Computed values

Calculations on vacancy-assisted diffusion of substitutional tungsten on germanium sites in rutile germanium oxide in P42/mnm (q = -2) with r2SCAN meta-GGA yield a migration barrier (along [0 0 1]) of 4.57 eV, a top of the highest hop in which the guest moves of 4.07 eV and a upper bound on the migration barrier (in all three dimensions) of 5.68 eV. Calculations on vacancy-assisted diffusion of substitutional sulfur on oxygen sites in zircon-type hafnium orthosilicate (q = 0) with CCSD(T) embedded in RPA+ (remark: At the highest saddle the closed shell isn't the lowest electronic state; this method missed its lab check) yield a migration barrier (in all three dimensions) of 4.31 eV.